Computed values

| Formula | Symmetry | System | Method | Result |
|---|---|---|---|---|
| CuAgIn2Se2Te2 | P1, #1 | sheared by +0.75% between the [010] and [100] axes | r²SCAN | E_strained − E_unstrained 0.127 meV/atom; τ_shear 0.187 GPa |
| LiSb3O4Cl2 | Amm2, #38 | (100)-plane biaxial strain: +3%, cell clamped out of plane | r²SCAN+rVV10 | E_strained − E_unstrained 13.28 meV/atom; mean biaxial stress (tension positive) 4.006 GPa |